DFT results

Heusler TiCu₂Al | r2SCAN+rVV10 | density of states within about 0.4 eV of the Fermi level 0.421 states/eV per atom
trigonal TaVN (space group P3m1), neutral Va_{N} center, supercell of 27 atoms | hybrid DFT (HSE06) | density of states within about 0.4 eV of the Fermi level 0.438 states/eV per atom
Hf3Zr3FeBi2 (space group P-62m), Ta substituting for Zr, 16.7% Ta | HSE03 | density of states within about 0.4 eV of the Fermi level 0.577 states/eV per atom
trigonal molybdenum mononitride (space group P31c), Zn_{Mo} center (site 1 of 2), on 1 of 24 sublattice sites | DFT (PBEsol) | density of states within about 0.4 eV of the Fermi level 0.416 states/eV per atom
tetragonal Ti₃WCo₂ (space group P4/mmm), neutral Va_{Co} center, supercell of 24 atoms | DFT (r2SCAN) | density of states within about 0.4 eV of the Fermi level 0.878 states/eV per atom
CuAl2-type Ta₂Ni, Bi_{Ta} center, on 1 of 16 sublattice sites | BEEF-vdW | density of states within about 0.4 eV of the Fermi level 0.904 states/eV per atom
tetragonal W₂MnB₂ (space group P4/mbm) | hybrid DFT (HSE06) (remark: not the ground state) | density of states within about 0.4 eV of the Fermi level 0.234 states/eV per atom | spin polarisation near the Fermi level 27.50 % | largest spin moment on one atom 3.383 μB
tetragonal BiTeS₂O (space group P4/nmm), neutral Te_{Bi} center, supercell of 40 atoms | DFT (r2SCAN) | density of states within about 0.4 eV of the Fermi level 0.167 states/eV per atom